Calculated properties

Q: What does DFT-r2SCAN give for TmFe2Ge2 (I4/mmm)?
A: The electronic density of states at the Fermi level N(E$_F$) is 0.31 per eV per atom.